Calculated properties

r2SCAN predicts that cubic RhIr7 (space group Fm-3m, no. 225) has a bulk modulus of 367 GPa. r2SCAN gives cubic Sc2PtAg (space group Fm-3m, no. 225) a CIELAB lightness L* of 66, a redness (a*) of 7, a CIELAB b* of 17 and a C* value in CIELAB color space of 18. HSE06 gives orthorhombic Sr3Fe2N4 (space group Pnna, no. 52) a calculated Eg (direct) of 2.31 eV. r2SCAN predicts that monoclinic GdLu3S6 (space group P21/m, no. 11) has a gadolinium electric field gradient (Vzz) of -3.18 ×10²¹ V/m², an EFG asymmetry (Gd) of 0.86, a Gd NQCC (absolute value) of 97.7 MHz and a highest ν_NQR(Gd) of 54.5 MHz. r2SCAN predicts that tetragonal Na2PbF6 (space group P42/mnm, no. 136) has an E_f of -2.58 eV atom⁻¹. r²SCAN+U predicts that triclinic NaCa3MgFeSi4O14 (space group P1, no. 1) has a net magnetization of 0.21 μB per atom. r2SCAN predicts that Y5Sc5Sn6 (space group Amm2) (remark: metallic, and in good metals electrons carry most of the heat) has a bulk-to-shear modulus ratio of 1.37, a longitudinal sound velocity of 5.04 km/s, a transverse speed of sound of 3.06 km/s, a vm of 3.38 km/s, a Debye characteristic temperature of 341 K and a theoretical minimum κL of 0.71 W/mK. r2SCAN predicts that the 119Sn Mössbauer spectrum of cubic VFeCoSn (space group F-43m, no. 216) has a Sn isomer shift relative to CaSnO3 or SnO2 of 1.16 mm/s and a quadrupolar splitting for Sn of 0.00 mm/s. r2SCAN gives tetragonal CaPd2Zn2 (space group I4/mmm, no. 139) a calculated bandgap energy of 0.00 eV. r²SCAN+U predicts that monoclinic K2PuBr2Cl4 (space group C2/m, no. 12) has a net magnetization of 0.44 μB per atom. r2SCAN predicts that layered LiRhO2 has a r2SCAN band gap without spin-orbit coupling of 1.85 eV. r2SCAN predicts that monoclinic CoIr6B3 (space group P21/m, no. 11) has a bulk resistivity times mean free path along the axis where the product is largest of 69.6 ×10⁻¹⁶ Ω m² and a spin polarization of the current of 10 %. r²SCAN+rVV10 gives monoclinic Tl2LaTbSe4 (space group P2/m, no. 10) an electron effective mass of 0.86 m0. r²SCAN + spin-orbit coupling predicts that Ba2AlNbO6 (space group R-3m) has a spin splitting of the valence band of 0.00 meV, a spin-splitting coefficient αVB of 0.00 eV Å, a SOC-induced conduction-band spin splitting of 0.00 meV and a conduction-band spin-splitting coefficient α of 0.00 eV Å. r2SCAN gives rhombohedral Na3(CO3)Cl (space group R-3c, no. 167) an E_f of -1.92 eV atom⁻¹. r2SCAN gives monoclinic Ba2Y(BO3)2Cl (space group P21/m, no. 11) a second-order elastic constant C44 of 27.8 GPa, a second-order elastic constant C55 of 26.9 GPa, a second-order elastic constant C66 of 41.6 GPa, a second-order elastic constant C15 of -13.9 GPa, a second-order elastic constant C25 of -9.1 GPa and a second-order elastic constant C35 of -7.9 GPa.